r2SCAN meta-GGA predicts that the Σ73 (661)[1-10] symmetric tilt grain boundary in fcc Al (remark: not checked against measurements) has an ideal work of separation referenced to relaxed pristine surfaces of 1.75 J m-2 and a single-crystal cleavage work parallel to the boundary planes of 2.23 J m-2.